Simulation summary

We ran RPBE on interstitial Cu at the (11-21) twin boundary in TaN with the WC structure (one solute atom per 0.66 nm²) (remark: not checked against measurements) and found that its minimum segregation energy over all sites, referenced to an interstitial site in bulk TaN (negative = attractive) is -3.77 eV.